Simulation summary

HSE06 hybrid DFT run on ReZnLi4O6 (space group C2) finished: size of the largest magnetic moment inside any rhenium atomic sphere = 0.44 Bohr magnetons
r2SCAN meta-GGA run on Ni2MgCaGe2 (space group P-3m1) finished: electric field gradient Vzz at Ca = -0.89 ×10²¹ V/m², Ca quadrupolar asymmetry parameter ηQ = 0.00, size of the Ca NMR quadrupolar coupling CQ = 0.883 MHz, highest-frequency Ca NQR line = 0.189 MHz, electric field gradient Vzz at Mg = 1.46 ×10²¹ V/m², Mg quadrupolar asymmetry parameter ηQ = 0.00
r2SCAN+rVV10 run on TiPd2Te6 (space group C2/m) finished: electric field gradient Vzz at Pd = -1.92 ×10²¹ V/m², Pd quadrupolar asymmetry parameter ηQ = 0.30, size of the Pd NMR quadrupolar coupling CQ = 30.7 MHz, highest-frequency Pd NQR line = 9.04 MHz, electric field gradient Vzz at Ti = -1.57 ×10²¹ V/m², Ti quadrupolar asymmetry parameter ηQ = 0.58
r2SCAN+U+rVV10 run on Mn2BrCl4 (space group Fdd2) finished: mean atomic volume = 24.0 Å^3/atom
r2SCAN meta-GGA run on Hf2CuLaN4 (space group Cmcm) finished: electron effective mass along [100] = 0.42 mₑ, me*[010] = 1.3 mₑ, electron effective mass along [001] = 2.6 mₑ
r2SCAN meta-GGA run on Np2PH2Se (space group P-3m1) finished: total DOS at the Fermi energy calculated with SOC = 0.45 per eV per atom
r2SCAN+U run on PuGaO3 (space group Pnma) finished: electric field gradient Vzz at Ga = -1.01 ×10²¹ V/m², Ga quadrupolar asymmetry parameter ηQ = 0.84, size of the Ga NMR quadrupolar coupling CQ = 4.19 MHz, highest-frequency Ga NQR line = 2.33 MHz
r2SCAN meta-GGA run on RuZnBa2O6 (space group Fm-3m) finished: ε1 at 633 nm = 8.2, optical dielectric constant (imaginary part, 633 nm) = 8.6
r2SCAN meta-GGA run on NpCuNaSe3 (space group Cmcm) finished: E_hull = 0.0 meV atom⁻¹, cohesive energy = 4.12 eV per atom, density = 6.38 g/cm^3, formation energy per atom including spin-orbit coupling = -1.296 eV per atom
r2SCAN+U run on BaCr2(P2O7)2 (space group P-1) finished: oxygen 2p occupation number per atom = 5.0, centre of gravity of the occupied O 2p states with respect to the top of the valence band = -3.60 eV
r2SCAN meta-GGA run on CaC2-type BaO2 finished: CBM effective mass = 0.57 mₑ
r2SCAN meta-GGA run on TiZrSc2N4 (space group P2/m) finished: 46 component of the elastic stiffness tensor in Voigt notation = 6.3 GPa
r2SCAN+rVV10 run on EuCs3P2S8 (space group P2_1) finished: sulfur 3p occupation number per atom = 4.7, occupied S 3p band center relative to the Fermi level = -2.08 eV
r2SCAN+U run on NiPO4 (space group P2_1/c) finished: average Bader volume per Ni atom = 9.6 Å³, average Bader volume per P atom = 2.8 Å³, average Bader volume per O atom = 17.4 Å³
r2SCAN+U run on CuSbO3F (space group P-1) finished: copper 3d occupation number per atom = 9.2, centre of gravity of the occupied Cu 3d states with respect to the top of the valence band = -3.22 eV, antimony 5s occupation number per atom = 0.7, centre of gravity of the occupied Sb 5s states with respect to the top of the valence band = -8.67 eV, antimony 5p occupation number per atom = 1.1, centre of gravity of the occupied Sb 5p states with respect to the top of the valence band = -5.24 eV
r2SCAN meta-GGA run on NbTaTi2C4 (space group P2/m) finished: 44 component of the elastic stiffness tensor in Voigt notation = 232 GPa, 55 component of the elastic stiffness tensor in Voigt notation = 226 GPa, 66 component of the elastic stiffness tensor in Voigt notation = 212 GPa, 15 component of the elastic stiffness tensor in Voigt notation = -21.2 GPa, 25 component of the elastic stiffness tensor in Voigt notation = 20.4 GPa, 35 component of the elastic stiffness tensor in Voigt notation = -3.0 GPa